Cd1 O4 Zn3 [Pm] by PBEsol -> a-axis length 5.370 Å, unit cell dimension b 3.300 Å, cell length c 5.803 Å, ρ 6.017 g/cc, average nearest-neighbour interatomic distance 1.991 Å, conventional unit-cell parameter β 90.46 degrees
Cu3Au-type NbIr3 by SevenNet-l3i5 (machine-learned potential) -> Voigt–Reuss–Hill shear modulus 107.7 GPa, Hill-averaged Young's modulus 289.6 GPa, c11 424.1 GPa, c12 254.4 GPa, c44 126.3 GPa, νH 0.345
Mn5 O12 Re2 [C2/m] by PBE+U -> net magnetic moment μ 1.21 μB per atom
Hf1 Mn2 P1 [I41/amd] by PBE -> ΔEf -0.77 eV per atom
Ga1 In1 S2 [R3m], in the unit cell of InGaSe2 by PBE+D3(BJ) -> Voigt–Reuss–Hill shear modulus 11.44 GPa, Hill-averaged Young's modulus 25.84 GPa, c11 60.77 GPa, c12 10.72 GPa, c13 1.06 GPa
Al4SbAs3 [P-43m] by PBE -> c44 47.06 GPa
Ba1 O6 Sr1 Zr2 [R3m] by PBEsol -> minimum optical phonon frequency ω_min at the Γ point (imaginary modes negative) -142.3 cm^-1, mean clamped-ion dielectric constant 4.766, orientationally averaged refractive index in the long-wavelength limit 2.183, signed birefringence (nε − nω) -0.004
InGaSe3, sheet, +2% uniaxial strain in its plane, at right angles to a shortest lattice vector by PBEsol (remark: doubtful) -> VBM depth below vacuum 6.06 eV
N8 Si3 Zr3 [R3], +2.4% isotropic strain within the (0001) plane by r2SCAN -> a-axis length 9.463 Å, cell length c 6.628 Å, ρ 4.555 g/cc, average nearest-neighbour interatomic distance 1.810 Å, smallest first-neighbour distance of nitrogen 1.705 Å, longest N–X distance (X = first-shell neighbor) 1.982 Å
ZrPtS4 [P2/m], -0.75% biaxial strain in the (100) plane by r2SCAN+D3(BJ) -> longest S–X distance (X = first-shell neighbor) 2.550 Å, out-of-plane strain ε⊥ for the (100) orientation 0.626 %
C1 Co1 Mn1 Se1 [Pmn21] by MACE-MPA-0 (machine-learned potential) -> average volume per atom 12.3 Å³/atom
β-quartz SiO2, uniaxial strain ∥ [1-100]: -2.4% by PBEsol -> CBM effective mass 0.52 m0 [experiment: SiO2 (amorphous): electron mass = 0.5 m_e (film, tunnelling effective mass, thermally grown thin oxide, Fowler-Nordheim tunnelling)]
Mo5 W2 [C2/m], uniaxial ε_[001] = -1.5%, ε⊥ = 0 by PBEsol -> mean density of states in a window of roughly ±0.2 eV centred on EF 0.562 states/eV per atom, strain energy Es 5.550 meV per atom, applied uniaxial stress (σ > 0 for tension) -7.514 GPa
Mo3 Te8 W1 [Imm2], -3.6% isotropic strain within the (001) plane by optB88-vdW -> calculated minimum direct energy gap 0.846 eV
In1 N4 Sc1 Zr2 [Cmmm] by PET-OMat-S (machine-learned potential) -> ΔEf -1.25 eV per atom
Ge2 Pd6 Si1 [P3], +1.6% isotropic strain within the (0001) plane by PBE -> mean density of states in a window of roughly ±0.2 eV centred on EF 0.224 states/eV per atom, ⟨σ∥⟩ (tension positive) 1.077 GPa
AlB2N3 [Cmc21] by AM05 -> calculated minimum direct energy gap 4.594 eV
Ba1 O6 Sr1 Ti2 [Cm], +3% isotropic strain within the (001) plane by PBE -> longest Sr–X distance (X = first-shell neighbor) 3.231 Å, out-of-plane strain ε⊥ for the (001) orientation -2.924 %
LaAgV2O6 [P4/mmm] by PBE -> ρ 6.465 g/cc, average nearest-neighbour interatomic distance 2.065 Å, a-axis length 3.847 Å, cell length c 7.716 Å, V-site bond length averaged over the 6 nearest neighbours 1.932 Å
Hf1 O8 Ti3 [C222], under 12 GPa by PBEsol -> average volume per atom 11.3 Å³/atom
Cd3 S4 Se2 Zn3 [P3m1], -3% isotropic strain within the (0001) plane by Stillinger-Weber (force field) -> average volume per atom 22.2 Å³/atom
Bi1 K1 O6 Sr1 Zr1 [F-43m] by SevenNet-0 (machine-learned potential) -> ΔEf -2.20 eV per atom
Ga1 N2 Sc1 [P4/mmm], +1% isotropic strain within the (100) plane by PET-OMAD-S (machine-learned potential) -> strain energy Es 3.245 meV per atom, ⟨σ∥⟩ (tension positive) 4.960 GPa
TeSi3O8 [C2] by r2SCAN -> calculated band-gap energy 4.23 eV